| Formula | Symmetry | Theory | Remark | Highest phonon wavenumber at q = 0 (without LO–TO splitting) [cm-1] |
|---|---|---|---|---|
| In₂Ga₂SSe₅ | P3̄m1 | BEEF-vdW | without LO-TO splitting | 235 |